DFT results

CH$_3$CH$_2$I* → C$_2$H$_5$* + I* on Ru(0001) at a MeCp precoverage of 1.9 nm⁻², 1.59 nm² cell | harmonic transition-state theory on r2SCAN+rVV10//rev-vdW-DF2 (remark: the same calculation in rev-vdW-DF2 missed its lab check on clean surfaces' barriers; any barrier to entering the layer is left out; further bonds break past the saddle) | decadic logarithm of the reactive sticking coefficient at 300 °C in the absence of blocking by the layer: 0.0
4H-silicon carbide (space group P6$_3$mc, hexagonal), silver-for-silicon substitution (AgSi), 4H polytype, charge 0, spin 3/2, on the hexagonal site of Si, about C3v symmetry, nucleus: Si with 4 C at 1.88 to 1.89 Å, 6.18 Å from the atom with the most spin, mean of 3 alike | HSE (remark: the isotropic part lacks core polarization) | weakest principal silicon-29 hyperfine coupling: -0.51 MHz | ²⁹Si principal hyperfine coupling constant (intermediate in magnitude): -0.55 MHz | ²⁹Si HF tensor principal value A$_{ii}$ (largest in magnitude): -1.44 MHz
amorphous InGaZnO_x (In/Ga/Zn molar ratio 3/2/1), O atom (neighbours Ga at 1.89 Å (which has 5 O), Ga at 1.96 Å (5 O), In at 2.33 Å (5 O), In at 2.64 Å (6 O); 2.73 Å from the defect) at interstitial H (charge -1; as H on metal; nearest metals In at 1.9 Å, In at 2.2 Å, In at 2.7 Å, In at 2.8 Å and Ga at 2.9 Å) | r²SCAN (remark: not checked against measurements; a learned potential made the glass; usually not the lowest form at this charge; without the cell's charged background, about 0.2 eV higher per unit of positive charge; with the core hole its sign may differ) | initial-state O 1s binding energy relative to the average for oxygen in the defect-free film: -0.08 eV | initial-state chemical shift of the O 1s XPS binding energy from the same atom's defect-free value: 0.46 eV
hafnon (hafnium silicate), hydrogen-lanthanum pair ($\mathrm{H_{i}}$–$\mathrm{La_{Hf}}$), charge -1, spin 1/2, about C1 symmetry, nucleus: O with 1 Si at 1.64 Å and 2 Hf at 2.12 to 2.20 Å, 2.14 Å from the atom with the most spin | HSE (remark: this charge is never the stable one) | smallest-magnitude principal value of the ¹⁷O hyperfine tensor: -18.1 MHz | oxygen-17 hyperfine interaction tensor eigenvalue with the middle absolute value: -18.1 MHz | ¹⁷O HFC principal value A$_{ii}$ (greatest in magnitude): -42.6 MHz | core-polarization contribution to the ¹⁷O isotropic hyperfine coupling constant: 6.07 MHz